Cu substituting for Co at the coincidence interface of Si-terminated CoSi2(111) with bcc Ta(110), most stable site, one solute atom per 1.22 nm², matched at 5:8 surface cells, rotated by 24.7°, Ta strained by 0.5% and -1.5% by DFT-r2SCAN (remark: an idealized interface, with no sites tried inside the Ta) => shortest Cu-Si distance from the solute 2.39 Å, shortest Cu-Ta distance from the solute 2.80 Å, Bader charge of the Cu solute -0.50 e, Voronoi volume of the Cu solute 13.6 Å³